{"formula": "PtNiAl2", "sg": "I-4m2, no. 119", "xc": "optB86b-vdW", "resistivity times mean free path, ρλ (in the basal plane) [10⁻¹⁶ Ω m²]": 11.62, "resistivity times mean free path, ρλ (along c) [10⁻¹⁶ Ω m²]": 21.32, "energy relative to the Fm-3m structure [meV/atom]": 45.29}